DFT results

the reaction SiCl4(a) → SiCl3(a) + Cl(a) on IrSi(011), Si termination, b < a < c axis convention was studied in r2SCAN+rVV10//rev-vdW-DF2 (remark: not checked against measurements), where its reaction energy (each species adsorbed separately) equals -1.91 eV.
Within optB88-vdW//rev-vdW-DF2, decomposition of adsorbed CH2C(C)CH to adsorbed CH2CCH and adsorbed atomic carbon on the Ru(10-11) surface (remark: not checked against measurements) is found to have a reaction energy (each species adsorbed separately) of -0.69 eV.
Within r2SCAN+rVV10//rev-vdW-DF2, the reaction Cu(P(CH3)3)(acac)* + H* → Cu(P(CH3)3)* + Hacac* on Cu(111) (Hacac: acetylacetone (enol), acac: acetylacetonate) (remark: this method puts whole depositions too far uphill) is found to have a reaction energy (each species adsorbed separately) of 0.56 eV.
The reaction [C5H14NSi]* + AlCl3 → Cl* + [C5H14NSi]AlCl2* at a full inhibitor layer of (dimethylamino)trimethylsilane (bound by SiMe3(NMe2) → SiC5H14N* + ½ H2; 2.0 per nm²) on bare W(110) (1.48 nm² cell) was studied in rev-vdW-DF2//r2SCAN+rVV10 (remark: not checked against measurements; other bonds change too), where its reaction energy (from the separated reactants to the adsorbed products) equals -1.98 eV.
Within ωB97M-V//r2SCAN+rVV10, the reaction O-H* + HfCpCl3 → O-Hf(C5H5)Cl2* + HCl (HfCpCl3 = trichloro(cyclopentadienyl)hafnium) on methylated amorphous SiO2 (a model of SiOCH), with 2.8 Si-CH3 and 1.4 OH per nm² (1.45 nm² cell) (remark: not checked against measurements; one patch of a glass that a learned potential made; the slab may have a lower form) is found to have a reaction energy (from the separated reactants to the adsorbed products) of -0.68 eV, a reaction energy (from the separated reactants to the separated products) of -0.34 eV and a desorption energy of the gaseous product of 0.34 eV.
The reaction GaCl3(g) → GaCl2* + Cl* (dissociative adsorption; GaCl2 goes to the Ge atom and Cl to the Si atom) at the two atoms of one dimer (bare Si and bare Ge) on H-terminated Si(001)-(2×1) except at the reaction site (2.36 nm² supercell) was studied in RPBE//r2SCAN+rVV10 (remark: not checked against measurements), where its reaction energy (from the separated reactants to the product) equals -1.70 eV.
Within optB88-vdW//r2SCAN+rVV10, the reaction MoCl5 → MoCl4* + Cl* at a full inhibitor layer of 3-hexyne (bound by hexyne → C6H9* + ½ H2; 3.4 per nm²), less one molecule per cell, on bare Co(0001) slab (surface cell area 1.47 nm²) (remark: not checked against measurements; its electronic state is in doubt) is found to have a reaction energy (from the separated reactants to the adsorbed products) of -2.41 eV.
Within optB88-vdW//rev-vdW-DF2, SiH3OC(CH3)(CHC(CH3)(O))* → SiH2OC(CH3)(CHC(CH3)(O))* + H* on Mo(321) (remark: not checked against measurements; a lower, chelated state may have been missed) is found to have a reaction energy (each species adsorbed separately) of -1.19 eV.
Within rev-vdW-DF2, HCOOH* → CHOH* + O* on Rh(111) precovered with 9.9 CO/nm² (supercell area of 1.01 nm²) (remark: not checked against measurements) is found to have a reaction energy (each species adsorbed separately) of 1.08 eV.
The reaction OH* + Hhfac → hfac* + H2O (Hhfac = hexafluoroacetylacetone (enol)) on non-crystalline HfO2 with 6.7 surface OH groups per square nanometer (surface cell area 1.19 nm²) was studied in rev-vdW-DF2//r2SCAN+rVV10 (remark: not checked against measurements; one patch of a glass that a learned potential made), where its reaction energy (from the separated reactants to the separated products, with the surface annealed) equals -0.73 eV.
Within r2SCAN+rVV10//rev-vdW-DF2, the dissociation of adsorbed CH3C(O)CHCHCHCH into adsorbed CH3C(O)CHCCHCH and H on Ir(111) (remark: not checked against measurements) is found to have a reaction energy (each species adsorbed separately) of -0.42 eV.
Within RPBE//rev-vdW-DF2, the conversion of adsorbed Ti(NH2)F2 to adsorbed Ti(HF)(NH)F on the N/Ti-terminated TiN(100) surface (remark: this method puts whole depositions too far uphill) is found to have a reaction energy (each species adsorbed separately) of 2.04 eV.